Simulation summary

We ran hybrid DFT (HSE06) on cubic B1 Nb1 O4 (F-43m) and found that its formation energy from the elements is -2.58 eV atom⁻¹. We ran DFT (r2SCAN) on cubic Mn<sub>3</sub>Ni<sub>9</sub>Ga<sub>3</sub>Al intermetallic (Pm-3m) and found that its formation energy from the elements is -0.37 eV atom⁻¹. When cubic Ce3 I3 Si1 (I4<sub>1</sub>32) is calculated with DFT (r2SCAN), the atomic volume is 35.8 Å³/atom. When Cs2Te4O9 (I-42d) is calculated with r²SCAN, of the electrons alone, at long wavelengths, the n<sub>max</sub> − n<sub>min</sub> is 0.003 and the refractive index n is 1.969. When orthorhombic manganese germanide (Mn<sub>3</sub>Ge) (Cmcm) is calculated with DFT (r2SCAN) (remark: the magnetic order is undecided), the net magnetic moment μ is 0.00 Bohr magnetons per atom. Measurements on Mn3Ge (D0_22, I4/mmm) find a saturation moment per atom of 0.23 μB (298 K, composition Mn3.4Ge). When orthorhombic LaAg<sub>2</sub>Bi<sub>2</sub> intermetallic (Cmcm) is calculated with r²SCAN+rVV10, the atomic volume is 25.9 Å³/atom. When pyrochlore Y<sub>2</sub>Ti<sub>2</sub>O<sub>7</sub> is calculated with evGW0 from r²SCAN, the minimum direct band gap (evGW0) is 5.29 eV. When tetragonal As4 Ga2 Mg1 Si1 (I-42m) is calculated with an optimally tuned hybrid (PBE-based, with a spin-orbit correction), the calculated band gap indirectness (E<sub>dir</sub> − E<sub>g</sub>) from the optimally tuned hybrid is 0.00 eV. We ran DFT (r2SCAN) on monoclinic Cu2 Mg1 S1 Se3 Si1 (Cm) and found that its K<sub>0</sub> is 70 GPa. When orthorhombic indium aluminum antimonide (InAl<sub>4</sub>Sb<sub>5</sub>) (Imm2) is calculated with r²SCAN+rVV10, the ρ<sub>calc</sub> is 4.57 g/cc, the energy above the convex hull of competing phases is 3 meV per atom and the cohesion energy is 3.39 eV atom⁻¹. We ran DFT (r2SCAN) on lammerite (Cu<sub>3</sub>(AsO<sub>4</sub>)<sub>2</sub>) and found that its calculated band gap is 1.24 eV. We ran DFT (r2SCAN) on a (110)-oriented surface of tetragonal zirconium manganese antimonide (Zr<sub>5</sub>MnSb<sub>2</sub>) (I4/mcm) (slab: large) and found that its r²SCAN adsorption energy of F is -2.577 eV. When a (001)-oriented surface of monoclinic Pb<sub>5</sub>Bi<sub>4</sub> intermetallic (C2/m) is calculated with r²SCAN+rVV10, the γ<sub>surf</sub> is 0.47 J/m2. When rhombohedral bismuth cadmium aluminum oxide (BiCd<sub>2</sub>AlO<sub>6</sub>) (R3) is calculated with DFT (r2SCAN), the K<sub>0</sub> is 150 GPa. When orthorhombic Ag2 O4 Se1 (Fddd) (gap: HSE06, wavelength: 589, thickness: 500) is calculated with r²SCAN with independent particles and HSE06's gap, the polarization-dependent absorption edge shift is 0.09 eV, the absorption coefficient at 589 nm is 0.00 per μm, the theoretical maximum solar cell efficiency for a film 500 nm thick is 6.8 % and the ion-clamped dielectric constant within the independent-particle approximation (IPA) is 3.71. We ran DFT (r2SCAN) on a (31-2)-oriented surface of monoclinic dysprosium bismuth oxide (Dy<sub>3</sub>BiO<sub>3</sub>) (C2/m) (remark: 4f levels left out) and found that its semilocal EA is 2.89 eV and its ionization potential (semilocal DFT) is 3.34 eV. When MgSb2O6 (P-31m) is calculated with DFT (r2SCAN), the K<sub>0</sub> is 129 GPa. We ran DFT (r2SCAN) on hcp Hf(11-23) and found that its γ<sub>surf</sub> is 2.20 J/m2. When KCuO (I4/mmm) is calculated with r²SCAN+rVV10, the K<sub>0</sub> is 38 GPa. We ran G0W0@r²SCAN on trigonal P2 Pt3 S8 (P-3m1) (start: r²SCAN) and found that its minimum over k of E<sub>c</sub>(k) − E<sub>v</sub>(k) in r2SCAN-based G0W0 is 3.31 eV and its E<sub>g</sub>,dir − E<sub>g</sub> (G0W0 on r2SCAN) is 0.02 eV. When cubic zirconium boride (ZrB<sub>12</sub>) (Fm-3m) (face: (1 0 0)) is calculated with r²SCAN, with faces that a learned potential relaxed and DFT didn't, the formation energy of a 5 nm nanoparticle from MLIP-relaxed slabs (no DFT relaxation) is -0.039 eV atom⁻¹. When a (101)-oriented surface of orthorhombic scandium nickel phosphide (ScNiP) (Pnma) (treated as non-magnetic) is calculated with DFT-PBEsol, the E<sub>vac</sub> − E<sub>F</sub> is 3.19 eV. When a neutral aluminum vacancy (V<sub>Al</sub>) in rhombohedral gallium aluminum antimonide (GaAlSb<sub>2</sub>) (R3m) (Al-rich chemical potentials) is calculated with DFT (r2SCAN), the defect formation energy is 2.84 eV. We ran DFT (r2SCAN) on hexagonal Ba1 O9 Si3 Ti1 (P-6c2) and found that its ρ<sub>calc</sub> is 3.66 g/cc, its energy above the convex hull of competing phases is -21 meV per atom and its cohesion energy is 6.51 eV atom⁻¹. Experiment gives it a density of 3.65 g/cm³ (benitoite, from specific gravity). We ran DFT (r2SCAN) on cubic platinum indium gallium oxide (PtIn<sub>6</sub>Ga<sub>2</sub>O<sub>8</sub>) (Fm-3m) and found that its atomic volume is 14.8 Å³/atom. We ran DFT (r2SCAN) on tetragonal YCu<sub>2</sub>Ga<sub>2</sub> intermetallic (P4/nmm) and found that its minimum anti-site pair energy is 0.43 eV. When triclinic As1 Bi1 Mn1 O5 (P-1) is calculated with r²SCAN+U, the maximum atomic magnetic moment μ<sub>max</sub> is 4.22 μ_B, the magnetisation μ<sub>0M</sub> is 0.00 T and the lowest energy among non-FM spin configurations, referenced to FM is -4 meV per magnetic atom. We ran DFT (r2SCAN) on orthorhombic Rh<sub>2</sub>Pt intermetallic (Pnma) and found that its elastic shear modulus is 134 GPa and its modulus of elasticity in tension is 346 GPa. When La2ReO5 (I4/m) is calculated with r²SCAN+rVV10, the K<sub>0</sub> is 149 GPa. We ran G0W0@r²SCAN (with r²SCAN's spin-orbit coupling added) on α-SnWO<sub>4</sub> and found that its calculated min. direct gap (G0W0, incl. SOC) is 2.54 eV and its lowest direct bandgap relative to the fundamental bandgap (one-shot GW with spin-orbit interaction) is 0.02 eV. We ran hybrid DFT (HSE06) on orthorhombic strontium iron oxide (Sr<sub>3</sub>Fe<sub>2</sub>O<sub>5</sub>) (Immm) and found that its calculated band gap is 2.07 eV. We ran DFT (r2SCAN) on MgZnO2 (Pmc21) and found that its ρ<sub>calc</sub> is 4.28 g/cc, its energy above the convex hull of competing phases is 51 meV per atom and its cohesion energy is 4.47 eV atom⁻¹.